CoPt (R3̄m), P = 9 GPa / PBEsol+DMFT / highest long-lived on-site d-electron moment in the paramagnetic (PM) phase 1.284 μB / largest unscreened (instantaneous) d-shell local moment 1.780 μB / quasiparticle mass renormalization 2.985
Hf₂Ti₄NiSb (Pm), +1.6% (100) biaxial strain / DFT (r2SCAN) / cell volume per atom 18 Å3/atom
CoNi₂Cu₂ (P3̄m1) / AM05 / theoretical Eg 0.0 eV
CoNiCu (P3m1) / DFT (r2SCAN) / magnetization M 0.8 μB/atom